When the reaction O-SiH3* + HCOOH → O-SiH2(O2CH)* + H2 (co-reactant's ligand exchange; following O-H* + SiH3(NiPr2) → O-SiH3* + HNiPr2; the grafted Si is bonded to one O of the surface) on (101) surface of α-cristobalite SiO2 with 4.9 Q³ silanols per nm² (slab area 1.63 nm² per cell) is calculated with transition-state theory on HSE06-D3(BJ)//r²SCAN+rVV10 with a ωB97M-V cluster correction (remark: r2SCAN+rVV10 missed its lab check on barriers), the log_10 k(300 °C) for barrier crossing by the adsorbed reactant (k in s⁻¹) is -1.0 and the log_10 k(400 °C) for barrier crossing by the adsorbed reactant (k in s⁻¹) is 0.8.